r2SCAN predicts that Pt₃In₂Bi [#63] has a Fermi-level density of states g(EF) in the presence of SOC of 0.42 per eV per atom.
r2SCAN predicts that Ba6Ir2Au [P-31m] has a Fermi-level density of states g(EF) in the presence of SOC of 0.62 per eV per atom.
r2SCAN predicts that TaIr [P4/mmm] has a Fermi-level density of states g(EF) in the presence of SOC of 0.71 per eV per atom and an atomization energy per atom with SOC of 7.60 eV/atom.
r2SCAN+rVV10 gives CrVTe₄ [#12] a Fermi-level density of states g(EF) in the presence of SOC of 0.43 per eV per atom.
r2SCAN gives ThPd₅Cu₂ [#139] a Fermi-level density of states g(EF) in the presence of SOC of 0.25 per eV per atom.
r2SCAN gives La₂Pt₄AgSi₃ [#115] a Fermi-level density of states g(EF) in the presence of SOC of 0.43 per eV per atom.
r2SCAN predicts that Pd₂HfSn [#59] has a Fermi-level density of states g(EF) in the presence of SOC of 0.32 per eV per atom.
r2SCAN predicts that Ag₃Bi₃InS₈ [#166] has a Fermi-level density of states g(EF) in the presence of SOC of 0.27 per eV per atom.
r2SCAN gives Bi₂PdNpO₈ [#12] a Fermi-level density of states g(EF) in the presence of SOC of 0.30 per eV per atom.
r2SCAN gives Ba₂Ca₃Au₄ [#14] a Fermi-level density of states g(EF) in the presence of SOC of 0.52 per eV per atom.
r2SCAN predicts that PbYbCuSe₃ [#63] has a Fermi-level density of states g(EF) in the presence of SOC of 0.70 per eV per atom.
r2SCAN gives Ba2Pd3Sn4Ge [P-4m2] a Fermi-level density of states g(EF) in the presence of SOC of 0.46 per eV per atom.
r2SCAN gives CuHgCr₄S₈ [#216] a Fermi-level density of states g(EF) in the presence of SOC of 0.38 per eV per atom.
r2SCAN predicts that Pd5Sb2Te2 [C2/m] has a Fermi-level density of states g(EF) in the presence of SOC of 0.42 per eV per atom.
r2SCAN gives HgPtAsO₆ [#163] a Fermi-level density of states g(EF) in the presence of SOC of 0.43 per eV per atom.
r2SCAN predicts that Sr₃Ir₄In₄ [#217] has a Fermi-level density of states g(EF) in the presence of SOC of 0.67 per eV per atom.
r2SCAN gives antiperovskite Co₃SnC a Fermi-level density of states g(EF) in the presence of SOC of 0.33 per eV per atom.
r2SCAN predicts that La₂TiPt₃Si₄ [#115] has a Fermi-level density of states g(EF) in the presence of SOC of 0.41 per eV per atom and an atomization energy per atom with SOC of 5.76 eV/atom.
r2SCAN gives NdAu₂Ge₂ [#139] a Fermi-level density of states g(EF) in the presence of SOC of 0.25 per eV per atom.
r2SCAN predicts that TaNi4Zn5 [P4/mmm] has a Fermi-level density of states g(EF) in the presence of SOC of 0.49 per eV per atom and an atomization energy per atom with SOC of 3.50 eV/atom.
r2SCAN predicts that Am2PoO2 [I4/mmm] has a Fermi-level density of states g(EF) in the presence of SOC of 1.01 per eV per atom.
r2SCAN+rVV10 predicts that Tl3MnSb2Se6 [C2/m] has a Fermi-level density of states g(EF) in the presence of SOC of 0.38 per eV per atom.
r2SCAN predicts that Hf₂ZrTaCo₈ [#160] has a Fermi-level density of states g(EF) in the presence of SOC of 0.62 per eV per atom and an atomization energy per atom with SOC of 5.38 eV/atom.
r2SCAN gives La₂Rh₃IrGe₄ [#115] a Fermi-level density of states g(EF) in the presence of SOC of 0.48 per eV per atom.